compound; symmetry; system; observed; method; result
dimercury difluoride (HgF); I4/mmm; -; -; r²SCAN+D4; magnetization M 0.00 μ_B/atom
Ag2 F4 Mn1 O1; P4/m; -; -; r²SCAN+U; "density 5.52 g/cc; energy relative to the most stable decomposition products 83 meV/atom"
holmium tantalum tungsten carbide (HoTa3WC5); R3m; no spin; -; GGA-PBE; volume 11.7 A^3/atom
YGeI; P-3m1; -; -; r²SCAN+rVV10; magnetization M 0.00 μ_B/atom
K2PbNi2(CN)4; Fmm2; no spin; -; r²SCAN; volume 17.7 A^3/atom
Hf5Ga4Pb; Pmmn; -; -; r²SCAN; compression modulus 119 GPa
RbCoCl4; C2/c; -; -; r²SCAN+U+rVV10; enthalpy of formation -1.21 eV atom⁻¹
cadmium aluminum sulfide (CdAl2S4); I-42m; -; "CdAl2S4 (tetragonal, I-4): band gap = 4.2 eV (approximate); CdAl2S4 (thiogallate, I-4): density = 3.06 g/cm³"; HSEsol; "calculated minimum direct energy gap 3.69 eV; density 3.20 g/cc; energy relative to the most stable decomposition products 43 meV/atom"